Calculated properties

When the (001) surface of Cs2Li3I5 in C2/m (ending in half a plane of I over I and Li) is calculated with r2SCAN+rVV10, the energy of filled surface states above the top of the valence band is 0.51 eV and the isotropic surface stress f (tensile positive) is -0.1 N/m.
When SrZn2F6 (10-11) in P-31m (top layer F, then F and Zn, from the bulk band edges) is calculated with r²SCAN, the valence band maximum below the vacuum level is 8.14 eV.
We ran r2SCAN+U on gamma-cobalt(II) metavanadate (010) in P-1 (top layer 3 O, then V) and found that its surface energy γ is 0.51 J m⁻².
When interstitial Se in CdBeSe2 in Pna21 (at the allowed chemical potentials that minimize its formation energy) is calculated with r2SCAN with HSE06 band edges, the energy of defect formation with the Fermi level at the gap centre is 2.18 eV.
When KTlO2 (10-11) in R-3m (top layer a half layer of K, then O, from the bulk band edges) is calculated with HSE, the valence band maximum below the vacuum level is 4.70 eV.
When substitutional Br on the Se site in cinnabar-type mercury(II) selenide (at the allowed chemical potentials that minimize its formation energy) is calculated with r2SCAN+rVV10 with HSE06 band edges (remark: further charges may be stable), the energy of defect formation with the Fermi level at the gap centre is 0.28 eV.
When corundum-type Mg4Nb2O9 (0001) (top layer Mg, then 3 O, from the bulk band edges) is calculated with r²SCAN, the EA is 1.60 eV.
We ran HSE on O vacancy in SrBi2O4 in C2/m (site 4i at 0.33 0 0.58) (remark: further charges may be stable) and found that its (+2/+1) defect level above the top of the valence band is 2.24 eV, its (+2/+1) defect level below the bottom of the conduction band is 1.54 eV, its (+1/0) defect level above the top of the valence band is 2.26 eV and its (+1/0) defect level below the bottom of the conduction band is 1.52 eV.
When a substitutionally disordered alloy of Ge0.381Sn0.619O2 in P42/mnm is calculated with r²SCAN, the formation energy from the elements is -1.81 eV atom⁻¹.
When Al on Zn's site in ZnAu2F8 in P21/c (in the growth that favours it most) is calculated with r2SCAN with HSE06 band edges (remark: further charges may be stable), the E_f(q = +1, EF = E_VBM) is -1.17 eV and the E_f(q = 0, EF = E_VBM) is 1.52 eV.
When Li on Cd's site in Na3Cd2AsO6 in C2/m is calculated with HSE (remark: further charges may be stable), the (0/-1) defect level above the top of the valence band is 0.62 eV and the (0/-1) defect level below the bottom of the conduction band is 2.35 eV.
We ran r²SCAN on the (20-1) surface of Sc2CoSi2 in C2/m (ending in Sc over ScSi) and found that its work function is 3.21 eV.
When hexagonal dipotassium hexafluoromanganate (10-10) (top layer a half layer of K, then F) is calculated with r2SCAN+U, the out-of-plane displacement of outer potassium atoms (positive away from the slab centre) is -0.33 angstrom.
We ran r2SCAN with HSE06 band edges on interstitial F in alpha-PbO2-type magnesium difluoride and found that its E_ZPL (electron capture, initial charge 0) is 6.53 eV, its E_rel (e⁻ capture at q = 0) is 2.73 eV, its average phonon energy ⟨ħω⟩ for electron trapping at a defect of charge 0 is 56 meV, its lower bound to the Huang-Rhys S factor for electron capture at a centre in charge state 0 is 48.9, its classical NMP barrier (e⁻ capture, initial charge state 0) is 1.33 eV and its vertical emission energy for radiative electron capture by the 0 state is 3.80 eV.
We ran r2SCAN with HSE06 band edges on C on O's site in monazite-type BiPO4 in P21/c (site 4e at 0.35 0.6 0.04) (remark: further charges may be stable) and found that its ZPL (h⁺ capture at q = -1) is 2.74 eV, its Franck–Condon relaxation energy on hole trapping by the -1 charge state is 1.95 eV, its mean energy of the phonons coupled to hole capture by a centre of charge -1 is 32 meV, its Huang–Rhys factor S (lower bound, hole capture, q = -1) is 61.4 and its ΔEb (classical, nonradiative hole capture, q = -1) is 0.08 eV.
When C on N's site in InGa7N8 in Cm (site 2a at 0.69 0 0.0) is calculated with r2SCAN with HSE06 band edges (remark: further charges may be stable), the number of unpaired electrons in the 0 charge state is 1 and the number of unpaired electrons in the -1 charge state is 0.00.
When Nb4B3C2 (110) in Cmcm (top layer Nb, then Nb and C) is calculated with r²SCAN, the work function is 3.95 eV.
We ran r2SCAN with HSE06 band edges on F vacancy in Mg2(BO3)F in Pnma (remark: further charges may be stable) and found that its emission FWHM at 300 K for hole capture in charge state 0 is 0.88 eV.
We ran r²SCAN on FeRh4Si2 (0001) in R-3m (top layer Rh, then Si) and found that its local magnetic moment of the topmost Rh atoms is 0.39 μB and its local magnetic moment of the topmost Fe atoms is 3.31 μB.
We ran r2SCAN+rVV10 with HSE06 band edges on antisite Se on the Zn sublattice in ordered Cd0.25Zn0.75Se in Amm2 (4e (0.5, 0.25, 0.25)) (remark: further charges may be stable) and found that its ZPL (h⁺ capture at q = -2) is 1.52 eV, its Franck–Condon relaxation energy on hole trapping by the -2 charge state is 0.39 eV, its mean energy of the phonons coupled to hole capture by a centre of charge -2 is 17 meV, its Huang–Rhys factor S (lower bound, hole capture, q = -2) is 23.4, its ΔEb (classical, nonradiative hole capture, q = -2) is 0.82 eV and its luminescence peak if a centre of charge -2 captures a hole radiatively is 1.13 eV.
When substitutional N on the Se site in Tb3CuSiSe7 in P63 (on the 6c site with fractional coordinates (0.1, 0.58, 0.74)) is calculated with DD-RSH-CAM (remark: further charges may be stable; 4f levels left out), the (+1/0) defect level above the top of the valence band is 0.20 eV, the (+1/0) defect level below the bottom of the conduction band is 2.36 eV, the (0/-1) defect level above the top of the valence band is 0.55 eV and the (0/-1) defect level below the bottom of the conduction band is 2.01 eV.
We ran r²SCAN on a neutral Zn vacancy in Zn4V2O9 in P21 (site 2a at 0.28 0.7 0.39, Zn-rich) and found that its formation enthalpy is 5.62 eV.
When rubidium dihydrogen phosphite (100) in P21/c (top layer H, then HO, P (out of RbPO), a half layer of O, RbO (out of RbPO), H and O, from the bulk band edges) is calculated with r²SCAN, the valence band maximum below the vacuum level is 5.96 eV.
When Li5In4 (0001) in P-3m1 (top layer Li, then In) is calculated with r²SCAN, the work function is 2.88 eV.
We ran HSE on Ruddlesden-Popper SrLa2Al2O7 (001) (top layer O, then La, from the bulk band edges) and found that its valence band maximum below the vacuum level is 4.84 eV.
We ran r²SCAN on CaLa2PtO6 (010) in P21/c (top layer O, then O and La) and found that its out-of-plane displacement of outer oxygen atoms (positive away from the slab centre) is -0.37 angstrom.
When the (010) surface of RbSbBrF3 in P-1 (ending in F over Sb, from the bulk band edges) is calculated with r²SCAN, the EA is 1.99 eV.
When a random alloy of Sn0.952Mo0.048S2 in P-3m1 is calculated with r2SCAN+rVV10, the mean abs. μ_spin in Mo spheres is 1.21 μB.
When Sc2AsS (10-11) in R-3m (top layer a half layer of S, then Sc) is calculated with r²SCAN, the work function is 3.79 eV.
We ran r2SCAN+rVV10 with HSE06 band edges on substitutional Cl on the S site in Bi2AsS2 in C2/m (4i Wyckoff site with reduced coordinates (0.47, 0, 0.76)) and found that its (+1/0) defect level above the top of the valence band is 0.67 eV and its (+1/0) defect level below the bottom of the conduction band is 0.00 eV.
When substitutional Li on the Zn site in Dy2ZnS4 in Pnma is calculated with r2SCAN with HSE06 band edges (remark: further charges may be stable), the number of unpaired electrons in the 0 charge state is 1 and the number of unpaired electrons in the -1 charge state is 0.00.
When ZrWMo (011) in Imma (top layer a half layer of W, then Zr) is calculated with r²SCAN, the isotropic surface stress f (tensile positive) is 1.9 N/m.